Computed values

Q: What does the study of doping limits (r²SCAN+rVV10, against HSE06's band edges) give for monoclinic SnBeAsP [Cc]?
A: The n-type doping limit below the conduction-band bottom is 0.14 eV and the p-type doping limit above the valence-band top is -0.22 eV.

Task: estimate the the study of doping limits (r²SCAN+rVV10, against HSE06's band edges) result for ZnTe [F-43m].
Answer: n-type doping limit below the conduction-band bottom 0.52 eV and p-type doping limit above the valence-band top -0.62 eV

Task: estimate the the study of doping limits (r²SCAN, against HSE06's band edges) result for In27As26N [P1].
Answer: n-type doping limit below the conduction-band bottom -1.06 eV and p-type doping limit above the valence-band top -0.17 eV

Q: What does the study of doping limits (r²SCAN+rVV10, against HSE06's band edges) give for rhombohedral Al<sub>2</sub>MgSe<sub>4</sub> [R-3m]?
A: The n-type doping limit below the conduction-band bottom is 0.45 eV and the p-type doping limit above the valence-band top is 0.62 eV.

Task: estimate the the study of doping limits (r²SCAN+rVV10, against HSE06's band edges) result for triclinic Ga<sub>2</sub>BaSiSe<sub>6</sub> [P1].
Answer: n-type doping limit below the conduction-band bottom 1.02 eV and p-type doping limit above the valence-band top 0.73 eV

Q: What does the study of doping limits (r²SCAN, against HSE06's band edges) give for CdAl4As4S [R3m]?
A: The n-type doping limit below the conduction-band bottom is 0.56 eV, the p-type doping limit above the valence-band top is 0.46 eV and the lower doping limit is 0.46 eV.

Task: estimate the the study of doping limits (r²SCAN, against HSE06's band edges) result for monoclinic Sr<sub>2</sub>SiTe<sub>2</sub>Se<sub>2</sub> [P2<sub>1</sub>/m].
Answer: n-type doping limit below the conduction-band bottom 0.888 eV

Q: What does the study of doping limits (r²SCAN+rVV10, against HSE06's band edges) give for tetragonal GaBe<sub>2</sub>CuTe<sub>4</sub> [I-42m]?
A: The n-type doping limit below the conduction-band bottom is 0.74 eV, the p-type doping limit above the valence-band top is -0.02 eV and the lower doping limit is -0.02 eV.

Q: What does the study of doping limits (r²SCAN, against HSE06's band edges) give for triclinic erbium selenite (Er<sub>2</sub>(SeO<sub>3</sub>)<sub>3</sub>) [P-1]?
A: The n-type doping limit below the conduction-band bottom is 1.49 eV.

Task: estimate the the study of doping limits (r²SCAN, against HSE06's band edges) result for orthorhombic ZrLa<sub>2</sub>O<sub>5</sub> [Pnma].
Answer: n-type doping limit below the conduction-band bottom 0.64 eV and p-type doping limit above the valence-band top 1.28 eV

Task: estimate the the study of doping limits (r²SCAN, against HSE06's band edges) result for Zn2SeO5 [C2/c].
Answer: n-type doping limit below the conduction-band bottom 0.06 eV

Q: What does the study of doping limits (r²SCAN, against HSE06's band edges) give for pyrochlore lanthanum cerate?
A: The n-type doping limit below the conduction-band bottom is 1.34 eV, the p-type doping limit above the valence-band top is 1.22 eV and the lower doping limit is 1.22 eV.

Q: What does the study of doping limits (r²SCAN, against HSE06's band edges) give for monoclinic GaAgSeS [Cc]?
A: The n-type doping limit below the conduction-band bottom is 0.43 eV, the p-type doping limit above the valence-band top is -0.12 eV and the lower doping limit is -0.12 eV.

Task: estimate the the study of doping limits (r²SCAN, against HSE06's band edges) result for monoclinic In<sub>2</sub>Cu<sub>2</sub>Te<sub>3</sub>S [C2].
Answer: n-type doping limit below the conduction-band bottom 0.09 eV and p-type doping limit above the valence-band top -0.25 eV

Task: estimate the the study of doping limits (r²SCAN, against HSE06's band edges) result for CaGeO3 [I41/a].
Answer: n-type doping limit below the conduction-band bottom 0.36 eV and p-type doping limit above the valence-band top 1.93 eV

Q: What does the study of doping limits (r²SCAN+rVV10, against HSE06's band edges) give for CdInSbTe [R3m]?
A: The n-type doping limit below the conduction-band bottom is -0.26 eV.

Task: estimate the the study of doping limits (r²SCAN+rVV10, against HSE06's band edges) result for tetragonal Cd<sub>4</sub>TeSe<sub>2</sub>S [I-42m].
Answer: n-type doping limit below the conduction-band bottom -0.75 eV and p-type doping limit above the valence-band top -0.08 eV

Task: estimate the the study of doping limits (r²SCAN, against HSE06's band edges) result for La2PdO4 [Cmce].
Answer: n-type doping limit below the conduction-band bottom -0.45 eV

Task: estimate the the study of doping limits (r²SCAN+rVV10, against HSE06's band edges) result for Mg2Ga2Se5 [P-3m1].
Answer: n-type doping limit below the conduction-band bottom 0.14 eV and p-type doping limit above the valence-band top 0.15 eV

Q: What does the study of doping limits (r²SCAN, against HSE06's band edges) give for monoclinic Hg<sub>2</sub>TeO<sub>5</sub> [C2/c]?
A: The n-type doping limit below the conduction-band bottom is -1.74 eV, the p-type doping limit above the valence-band top is 1.66 eV and the lower doping limit is -1.74 eV.

Task: estimate the the study of doping limits (r²SCAN+rVV10, against HSE06's band edges) result for tetragonal Ga<sub>4</sub>GeSb<sub>2</sub>S [I-42m].
Answer: n-type doping limit below the conduction-band bottom 0.47 eV and p-type doping limit above the valence-band top 0.22 eV

Task: estimate the the study of doping limits (r²SCAN+rVV10, against HSE06's band edges) result for trigonal Sn<sub>2</sub>Bi<sub>2</sub>Se<sub>5</sub> [P-3m1].
Answer: n-type doping limit below the conduction-band bottom 0.16 eV and p-type doping limit above the valence-band top 0.23 eV

Q: What does the study of doping limits (r²SCAN+rVV10, against HSE06's band edges) give for orthorhombic Sr<sub>3</sub>As<sub>4</sub> [Fdd2]?
A: The n-type doping limit below the conduction-band bottom is -0.528 eV and the p-type doping limit above the valence-band top is -0.37 eV.

Q: What does the study of doping limits (r²SCAN+rVV10, against HSE06's band edges) give for orthorhombic Ag<sub>2</sub>K<sub>2</sub>GeSe<sub>4</sub> [Fddd]?
A: The n-type doping limit below the conduction-band bottom is 0.57 eV.